- TlSbO3 (R-3): DFT-HSE06 calculated band gap 3.3 eV
- Lu2CdSe4 (Fd-3m), start: r²SCAN: GW (G0W0@r2SCAN) calculated band gap 2.0 eV
- As2Cs2LiSc (P-4m2): DFT-HSE06 calculated band gap 2.1 eV
- LiGa2Al3O8 (P4332): DFT-HSE06 calculated band gap 5.9 eV
- YMn4Al8 (I4/mmm): DFT-r2SCAN calculated band gap 0.0 eV
- S8Sb2Se3Ti4 (P-1): DFT-HSE06 calculated band gap 0.7 eV
- Ag8F48Ta7Te (Amm2): DFT-HSE06 calculated band gap 1.5 eV
- Be3PPd4 (I4/mmm): DFT-r2SCAN calculated band gap 0.0 eV
- Cu3GaNi (Cm): DFT-r2SCAN calculated band gap 0.0 eV
- CaCu15ZnGa15Te32 (P1): HSEsol calculated band gap 1.4 eV
- KSc12S16 (R-3m): r2SCAN+rVV10 calculated band gap 0.0 eV
- KCuSc2Se4 (Cmcm): DFT-HSE06 calculated band gap 1.5 eV
- scandium tellurate (Sc2TeO6) (P321): G0W0 with spin-orbit coupling calculated band gap 5.7 eV
- cubic cadmium telluride: DFT-HSE06 calculated band gap 1.6 eV; vs measured: band gap = 1.45 eV (bulk)
- K3Y3AgMgGaSe3S6 (P1): DFT-r2SCAN calculated band gap 2.2 eV
- S36V19 (P1): DFT-HSE06 calculated band gap 0.5 eV
- Ga6La (P4/nbm), spin polarisation off: DFT-r2SCAN calculated band gap 0.0 eV
- UGeTe4 (Cmc21): HSE06+D3 calculated band gap 1.1 eV
- AgIn2SbTe2 (I-4m2): HSE06+D3 calculated band gap 0.6 eV
- B2CrO6Ti (R-3): r2SCAN+U calculated band gap 1.5 eV
- Ge3SiW2 (P-4m2): DFT-r2SCAN calculated band gap 0.0 eV
- FeO48PSi22 (P1): DFT-r2SCAN calculated band gap 2.9 eV
- CsErS2 (P63/mmc): r2SCAN+rVV10 (remark: 4f levels left out) calculated band gap 2.5 eV
- InLiTe (P4/nmm): r2SCAN+rVV10 calculated band gap 0.8 eV